First-principles data

r2SCAN predicts that O_i defect in amorphous In-Ga-Zn oxide, cation ratio In:Ga:Zn = 10:1:1 (where at net charge 0 the defect is a peroxide dumbbell, its two O ends bound to In at 2.18/2.26 Å and 2.16/2.22 Å respectively) (remark: a learned potential made the glass; not checked against measurements, and a related check on crystals missed; a single hole may be bound too weakly; one site in one model) has a (0/−) charge transition level below the CBM of 0.33 eV, a (−/2−) charge transition level below the CBM of 0.53 eV, an acceptor ionization energy (0/−) of 0.70 eV and a (−/2−) charge transition level above the VBM of 0.50 eV.
PBEsol on rescaled r²SCAN geometries (VASP) predicts that Ta substituting for Al at the (111) coherent twin boundary in Al (space group Fm$\bar{3}$m) (remark: not checked against measurements; the reference site may not be converged) has a segregation energy at the site closest to the fault plane (negative = bound) of -0.054 eV.